elementary step CH3C(O)NCH2* + O* → CH3C(O)NCH* + OH* on Rh(111) | r2SCAN+rVV10//rev-vdW-DF2 (remark: the same calculation in rev-vdW-DF2 missed its lab check; the slab's lower magnetic state isn't used) | activation barrier with respect to the separately adsorbed reactants: 1.64 eV
H2* + F* → HF* + H* on Mo(111) | rev-vdW-DF2 (remark: this method missed its lab check; only an estimate, as no saddle converged) | activation barrier with respect to the separately adsorbed reactants: 0.64 eV
reaction Ru(dmpd)* + O* → Ru* + CH3C(CH2)CHC(CH3)CH2O* on Ru(10-11), dmpd: 2,4-dimethylpentadienyl | r2SCAN+rVV10//rev-vdW-DF2 (remark: the same calculation in rev-vdW-DF2 missed its lab check; the saddle is only one stage's, and another may be higher; a much lower path may exist; DFT didn't follow the whole path) | activation barrier with respect to the separately adsorbed reactants: 3.43 eV
reaction Ir(CH2CHCHCH2)(Cp)* + O* → Ir(Cp)* + CH2CHCH(CH2)O* on Ir(111) | optB88-vdW//rev-vdW-DF2 (remark: the same calculation in rev-vdW-DF2 missed its lab check; the path may rise further; only an estimate, as no saddle converged) | activation barrier with respect to the separately adsorbed reactants: 0.82 eV